crystal; symmetry; case; functional; remark; result
LiLaGe2; Pnma; -; r2SCAN+SOC; -; theoretical energy band gap 0.0 eV
TaIrNiZn; I-4m2; (100) surface, 5.8 Å film; r2SCAN; -; "avg. NN distance r_NN 2.567 angstrom; extent of the slab's atomic coordinates along the surface normal 4.224 angstrom; closest atom–atom distance 2.460 angstrom"
Pb7SnSe3Te5; P1, triclinic; neutral vacancy on the Pb sublattice (V_{Pb}) (site 6 of 7), 32-atom cell, μ_i = μ_i(pure element); r2SCAN; -; defect formation enthalpy ΔH_f 1.8 eV
Mg2PN3; Cmc21; Re substituting for Mg, 1 in 16; AM05; -; net spin magnetic moment per cell 2.999 μB
Zr3TiN; R-3m, rhombohedral; C atom occupying a N lattice site (C_{N}), 1 of 7 replaced; PBEsol; -; ΔE_sub 2.6 eV
PbSe2; I4/mcm, tetragonal; -; HSE06; -; theoretical minimum direct band gap 0.760 eV
infinite-layer SrCuO2; P4/mmm, tetragonal; F atom occupying an O lattice site (F_{O}), 1 of 16 replaced; PBEsol; -; ΔE_sub -1.5 eV
SnTe5(100) surface; P2/m, monoclinic; 16.4 Å thick film; HSE06; doubtful: it includes the strain energy of another functional's geometry; surface energy γ 0.3 J/m^2
MgZnSSe; Pm, monoclinic; I atom occupying a Se lattice site (I_{Se}) (site 4 of 4), 1 of 8 replaced; AM05; -; theoretical electronic gap between occupied and empty levels 0.000 eV
PdCu2Zn3; P4/mmm, tetragonal; -; HSE06; -; theoretical energy band gap 0.0 eV
NiSi2; Fm-3m; neutral Ni vacancy, 24-atom cell, Si-rich; PET-OMAD-S (machine-learned potential); doubtful; defect formation enthalpy ΔH_f 1.0 eV
Ta2MoGa; P4/mmm, tetragonal; -; WC; -; density of states N(E) averaged over approximately E_F ± 0.4 eV 0.600 states/eV per atom